Computed values

Q: What does RPBE//r2SCAN+rVV10 give for the etch step (*O)3SiF + HF(g) + H2O(g) → (*O)2SiF2 + *OH + H2O(g) (HF breaking the Si-O back bond, with H2O as the proton's relay) on OH-covered amorphous SiO2 (4.1 nm⁻²) (at a site where one Si atom starts bonded to F at 1.58, O at 1.60, O at 1.61, O at 1.63 Å, 1.45 nm² cell) (remark: not checked against measurements; one patch of a glass that a learned potential made; one site of one small amorphous model; the reference surface relaxed to a lower form; the surface is metastable, as it has a lower form)?
A: The joint adsorption energy of both molecules prior to reaction, with negative values for bound states is -0.43 eV, the ΔE_r from isolated reactants to desorbed products is -1.24 eV, the E(adsorbed products) − E(separated reactants) is -1.49 eV and the E_des(product) is 0.25 eV.